DFT results

HSE06 hybrid DFT predicts that CsF5K2Rb2 (space group C2/m) (-3% uniaxial strain along [001]) has a calculated direct band gap of 7.808 eV. GGA-PBEsol predicts that LaPtRhY (space group Amm2) has an average volume per atom of 22.2 Å^3/atom.